Task: estimate the optB88-vdW+U result for MgCd₅Zn₆S₉Se₃ [#8] (far pair) (remark: doubtful: it includes the strain energy of another functional's geometry).
Answer: interaction energy of the pair (negative for attraction) 0.219 eV

Task: estimate the HSE result for Rh₄ScSn₇ [#74] (middle pair) (remark: doubtful: it includes the strain energy of another functional's geometry).
Answer: interaction energy of the pair (negative for attraction) 0.272 eV

Q: What does HISS give for Au3Cu12Zn10Ag2 [Fmm2] (middle pair) (remark: doubtful: it includes the strain energy of another functional's geometry)?
A: The interaction energy of the pair (negative for attraction) is -0.115 eV.

Task: estimate the HSE result for Rh₁₅Ir₂Pt₁₉ [#2] (far pair) (remark: doubtful: it includes the strain energy of another functional's geometry).
Answer: interaction energy of the pair (negative for attraction) 0.015 eV